Computed values

At the MACE-MPA-0 (machine-learned potential) level, Nb₂Ni₇ [#12] shows a VRH shear modulus G of 87.82 GPa, an E_Hill of 233.5 GPa, a ν (Hill average) of 0.329, a longitudinal wave velocity of the polycrystalline aggregate of 6.223 km/s, a transverse wave speed c_T in a polycrystalline solid of 3.139 km/s and a Debye temperature (elastic) of 453.3 K.
At the SevenNet-0 (machine-learned potential) level, Cr2GaC MAX phase [P63/mmc] shows a VRH shear modulus G of 40.64 GPa, an E_Hill of 111.5 GPa, an elastic modulus C11 of 176.5 GPa, an elastic modulus C12 of 104.4 GPa, an elastic modulus C13 of 130.5 GPa and an elastic modulus C33 of 265.4 GPa.
At the SevenNet-0 (machine-learned potential) level, CsLi₂I₃ [#115] shows a VRH shear modulus G of 5.73 GPa, an E_Hill of 14.70 GPa, an elastic modulus C11 of 21.28 GPa, an elastic modulus C12 of 4.49 GPa, an elastic modulus C13 of 8.37 GPa and an elastic modulus C33 of 16.18 GPa.
According to PET-OMAD-S (machine-learned potential), Zn7STe6 [R-3m] has a VRH shear modulus G of 25.78 GPa, an E_Hill of 68.16 GPa, an elastic modulus C11 of 92.40 GPa, an elastic modulus C12 of 47.59 GPa, an elastic modulus C13 of 50.13 GPa and an elastic modulus C33 of 93.21 GPa.
According to PET-OMat-S (machine-learned potential), Ag₇Si₂ [#164] has a VRH shear modulus G of 10.69 GPa, an E_Hill of 30.80 GPa, an elastic modulus C11 of 118.3 GPa, an elastic modulus C12 of 86.44 GPa, an elastic modulus C13 of 58.78 GPa and an elastic modulus C33 of 138.2 GPa.
According to PET-OMat-S (machine-learned potential), MgLuAg₂ [#123] has a VRH shear modulus G of 23.10 GPa, an E_Hill of 61.47 GPa, an elastic modulus C11 of 73.48 GPa, an elastic modulus C12 of 48.19 GPa, an elastic modulus C13 of 55.56 GPa and an elastic modulus C33 of 81.85 GPa.
According to SevenNet-0 (machine-learned potential), TaTiPt10 [Pmmm] has a VRH shear modulus G of 32.53 GPa, an E_Hill of 92.95 GPa, a ν (Hill average) of 0.429, a longitudinal wave velocity of the polycrystalline aggregate of 3.693 km/s, a transverse wave speed c_T in a polycrystalline solid of 1.305 km/s and a Debye temperature (elastic) of 176.0 K.
According to MACE-MPA-0 (machine-learned potential), K₅PdAgO₂ [#123] has a VRH shear modulus G of 10.05 GPa, an E_Hill of 24.98 GPa, an elastic modulus C11 of 31.31 GPa, an elastic modulus C12 of 5.43 GPa, an elastic modulus C13 of 6.51 GPa and an elastic modulus C33 of 49.01 GPa.
According to DFT (PBEsol), Cs₂CuBiCl₆ [#139] (on the lattice of Cs2CuAuCl6) has a VRH shear modulus G of 14.54 GPa, an E_Hill of 38.80 GPa, an elastic modulus C11 of 77.87 GPa, an elastic modulus C12 of 45.49 GPa and an elastic modulus C13 of 24.64 GPa.
At the PET-OMat-S (machine-learned potential) level, Rb₂FeF₅ [#123] shows a VRH shear modulus G of 11.11 GPa, an E_Hill of 28.51 GPa, a ν (Hill average) of 0.283, a longitudinal wave velocity of the polycrystalline aggregate of 3.335 km/s, a transverse wave speed c_T in a polycrystalline solid of 1.836 km/s and a Debye temperature (elastic) of 223.5 K.
According to N12, LiSr2CuO4 [P4/mmm] has a VRH shear modulus G of 56.71 GPa, an E_Hill of 143.5 GPa, an elastic modulus C11 of 247.0 GPa, an elastic modulus C12 of 47.21 GPa and an elastic modulus C13 of 38.29 GPa.
According to MACE-MPA-0 (machine-learned potential), BaV₄O₆ [#123] has a VRH shear modulus G of 56.64 GPa, an E_Hill of 143.7 GPa, an elastic modulus C11 of 154.5 GPa, an elastic modulus C12 of 67.76 GPa, an elastic modulus C13 of 70.63 GPa and an elastic modulus C33 of 213.9 GPa.
At the DFT (PBEsol) level, Sr2Sc2O5 [P4/mmm] shows a VRH shear modulus G of 31.06 GPa, an E_Hill of 85.88 GPa, an elastic modulus C11 of 176.5 GPa, an elastic modulus C12 of 172.1 GPa and an elastic modulus C13 of 67.13 GPa.
At the MACE-MPA-0 (machine-learned potential) level, MoNi₃ [#166] shows a VRH shear modulus G of 68.78 GPa, an E_Hill of 185.4 GPa, an elastic modulus C11 of 304.7 GPa, an elastic modulus C12 of 175.5 GPa, an elastic modulus C13 of 129.4 GPa and an elastic modulus C33 of 353.6 GPa.
According to PET-OMat-S (machine-learned potential), Ca8CoNi3 [Pm] has a VRH shear modulus G of 14.09 GPa, an E_Hill of 35.37 GPa, a ν (Hill average) of 0.256, a longitudinal wave velocity of the polycrystalline aggregate of 4.009 km/s, a transverse wave speed c_T in a polycrystalline solid of 2.297 km/s and a Debye temperature (elastic) of 247.8 K.
At the PET-MAD-S 1.6 (machine-learned potential) level, Ta₅Sn₃ [#140] shows a VRH shear modulus G of 73.75 GPa, an E_Hill of 192.2 GPa, an elastic modulus C11 of 328.8 GPa, an elastic modulus C12 of 121.8 GPa, an elastic modulus C13 of 73.91 GPa and an elastic modulus C33 of 277.9 GPa.